ordered Hg0.25Cd0.75S (P-43m, cubic) by r2SCAN+rVV10 => atomic volume 25.2 Å3/atom
Y2Ni2In (Cmmm, orthorhombic) by DFT (PBEsol) => net spin moment 0.00 μ_B/atom
(100)-oriented K2Se2O7 surface (C2/c, monoclinic) by r2SCAN+rVV10 => E_surf 0.25 J m⁻²
Bi2SbTe3 (P-3m1) by rev-vdW-DF2 => atomic volume 34.1 Å3/atom
BaIr3Ge2 (P6/mmm, hexagonal) by r2SCAN meta-GGA => transport spin polarization (negative if minority spins dominate) 0.00 %, lowest intraband plasma frequency over all polarization directions 2.90 eV, largest principal plasma frequency 7.75 eV, product of bulk resistivity and electron mean free path 16.0 10⁻¹⁶ Ω m², ρ_0λ along the optimal transport axis 7.6 10⁻¹⁶ Ω m², highest ρλ among the transport axes 35.9 10⁻¹⁶ Ω m²
Ce3In4Ge (I4/mcm, tetragonal) by r2SCAN+rVV10 => atomic volume 26.9 Å3/atom
Hf3Ga3C5 (P63/mmc, hexagonal) by r2SCAN meta-GGA => shear modulus 153 GPa, Young modulus 365 GPa
ordered AgIn0.5Al0.5O2 (P-3m1, trigonal) by HSE06 hybrid DFT => calculated E_g^dir 3.00 eV